DFT results

transition-state theory on optB88-vdW//r²SCAN+rVV10 gives (1,3-cyclohexadiene)(p-cymene)ruthenium adsorbed on a full inhibitor layer of aniline (bound by aniline → C6H6N* + ½ H2; 1.9 per nm²) on bare Ru(0001) slab (lateral cell area: 1.57 nm²) (remark: not checked against measurements; with estimated vibrations) a molecular desorption activation energy from the local Arrhenius slope at 250 °C of 1.19 eV, a log10 of the molecular desorption rate constant in s⁻¹ at 150 °C of 4.7, a log10 of the molecular desorption rate constant in s⁻¹ at 250 °C of 7.4 and a log10 of the molecular desorption rate constant in s⁻¹ at 350 °C of 9.3.
transition-state theory on ωB97M-V//r²SCAN+rVV10 predicts that AlCl3 adsorbed on methylated amorphous SiO$_{2}$ as a model for SiOCH, with 2.8 Si–CH$_{3}$ nm⁻² and 1.4 OH nm⁻² (lateral cell area: 1.45 nm²) (remark: not checked against measurements; one patch of a glass that a learned potential made; the slab may have a lower form) has a molecular desorption activation energy from the local Arrhenius slope at 250 °C of 1.34 eV, a log10 of the molecular desorption rate constant in s⁻¹ at 150 °C of 1.0, a log10 of the molecular desorption rate constant in s⁻¹ at 250 °C of 4.1, a log10 of the molecular desorption rate constant in s⁻¹ at 350 °C of 6.1 and a log10 of the molecular desorption rate constant in s⁻¹ at 450 °C of 7.6.
transition-state theory on optB88-vdW//r²SCAN+rVV10 gives WCl5 adsorbed on a full inhibitor layer of bis(dimethylamino)dimethylsilane (bound by SiMe2(NMe2)2 → SiC4H12N* + C2H6N*; 1.3 per nm²), less one molecule per cell, on bare W(110) slab (lateral cell area: 1.48 nm²) (remark: not checked against measurements; with estimated vibrations) a molecular desorption activation energy from the local Arrhenius slope at 400 °C of 5.67 eV, a log10 of the molecular desorption rate constant in s⁻¹ at 250 °C of -37.1, a log10 of the molecular desorption rate constant in s⁻¹ at 400 °C of -24.9 and a log10 of the molecular desorption rate constant in s⁻¹ at 550 °C of -17.2.
transition-state theory on r²SCAN+rVV10 predicts that TiCl4 adsorbed on a full inhibitor layer of acetylacetone (enol) (bound by Hacac → C5H7O2* + ½ H2; 3.4 per nm²) on clean TiN (100) facet (lateral cell area: 1.78 nm²) (remark: not checked against measurements; the adsorbed precursor is ionized, so this holds only at about one per cell; with estimated vibrations) has a molecular desorption activation energy from the local Arrhenius slope at 250 °C of 0.90 eV, a log10 of the frequency factor for molecular desorption in s⁻¹ at 250 °C of 16.2, a log10 of the molecular desorption rate constant in s⁻¹ at 150 °C of 5.4, a log10 of the molecular desorption rate constant in s⁻¹ at 250 °C of 7.5 and a log10 of the molecular desorption rate constant in s⁻¹ at 350 °C of 8.9.
transition-state theory on optB88-vdW//r²SCAN+rVV10 gives MoO2Cl2 adsorbed on a full inhibitor layer of isopropanol (bound by iPrOH → C3H7O* + ½ H2; 3.9 per nm²), less one molecule per cell, on bare Mo(110) (1.54 nm² cell) (remark: not checked against measurements; the inhibitors move aside, over an unknown barrier; with estimated vibrations) a molecular desorption activation energy from the local Arrhenius slope at 400 °C of 3.98 eV, a log10 of the molecular desorption rate constant in s⁻¹ at 250 °C of -20.2, a log10 of the molecular desorption rate constant in s⁻¹ at 400 °C of -11.6 and a log10 of the molecular desorption rate constant in s⁻¹ at 550 °C of -6.2.
transition-state theory on rev-vdW-DF2//r²SCAN+rVV10 predicts that H2 adsorbed on a full inhibitor layer of benzotriazole (bound by benzotriazole + NH2* → C6H4N3* + NH3; 3.4 per nm²) on amorphous Si$_{3}$N$_{4}$, surface groups: 4.3 NH$_{2}$/nm² + 4.3 NH/nm² (lateral cell area: 1.16 nm²) (remark: r2SCAN+rVV10 missed its lab check on layers' densities and losses; one patch of a glass that a learned potential made; the slab has a lower form) has a molecular desorption activation energy from the local Arrhenius slope at 250 °C of 0.05 eV, a log10 of the molecular desorption rate constant in s⁻¹ at 150 °C of 12.2, a log10 of the molecular desorption rate constant in s⁻¹ at 250 °C of 12.4, a log10 of the molecular desorption rate constant in s⁻¹ at 350 °C of 12.4 and a log10 of the molecular desorption rate constant in s⁻¹ at 450 °C of 12.5.
transition-state theory on HSE06-D3(BJ)//r²SCAN+rVV10 gives methylsilane adsorbed on amorphous HfO2 with 6.7 OH per nm² (1.19 nm² cell) (remark: not checked against measurements; one patch of a glass that a learned potential made) a molecular desorption activation energy from the local Arrhenius slope at 250 °C of 0.62 eV, a log10 of the molecular desorption rate constant in s⁻¹ at 150 °C of 8.1, a log10 of the molecular desorption rate constant in s⁻¹ at 250 °C of 9.6, a log10 of the molecular desorption rate constant in s⁻¹ at 350 °C of 10.5 and a log10 of the molecular desorption rate constant in s⁻¹ at 450 °C of 11.2.
transition-state theory on r²SCAN+rVV10 gives Mo(CO)6 adsorbed on a full inhibitor layer of benzotriazole (bound by benzotriazole + OH* → C6H4N3* + H2O; 3.6 per nm²), less one molecule per cell, on amorphous Al2O3 with 7.2 OH per nm² (1.11 nm² cell) (remark: not checked against measurements; one patch of a glass that a learned potential made; the slab has a lower form; with estimated vibrations) a molecular desorption activation energy from the local Arrhenius slope at 250 °C of 0.61 eV, a log10 of the frequency factor for molecular desorption in s⁻¹ at 250 °C of 16.4, a log10 of the molecular desorption rate constant in s⁻¹ at 150 °C of 9.2, a log10 of the molecular desorption rate constant in s⁻¹ at 250 °C of 10.6 and a log10 of the molecular desorption rate constant in s⁻¹ at 350 °C of 11.5.
transition-state theory on optB88-vdW//r²SCAN+rVV10 gives tetrakis(ethylmethylamido)hafnium adsorbed on a full inhibitor layer of pyridine (bound by pyridine → C5H4N* + ½ H2; 4.7 per nm²), less one molecule per cell, on bare Cu(111) slab (lateral cell area: 1.48 nm²) (remark: not checked against measurements; with estimated vibrations) a molecular desorption activation energy from the local Arrhenius slope at 250 °C of 1.20 eV, a log10 of the molecular desorption rate constant in s⁻¹ at 150 °C of 6.2, a log10 of the molecular desorption rate constant in s⁻¹ at 250 °C of 8.9 and a log10 of the molecular desorption rate constant in s⁻¹ at 350 °C of 10.7.
transition-state theory on optB88-vdW//r²SCAN+rVV10 predicts that MoCl5 adsorbed on a full inhibitor layer of acetylacetone (enol) (bound by Hacac → C5H7O2* + H*; 2.6 per nm²) on pristine C54-TiSi$_{2}$(001) (lateral cell area: 1.57 nm²) (remark: not checked against measurements; each molecule is taken to wait as the bound ion; the adsorbed precursor is ionized, so this holds only at about one per cell; the slab has a lower form; with estimated vibrations) has a molecular desorption activation energy from the local Arrhenius slope at 400 °C of 2.03 eV, a log10 of the molecular desorption rate constant in s⁻¹ at 250 °C of -2.7, a log10 of the molecular desorption rate constant in s⁻¹ at 400 °C of 1.7 and a log10 of the molecular desorption rate constant in s⁻¹ at 550 °C of 4.4.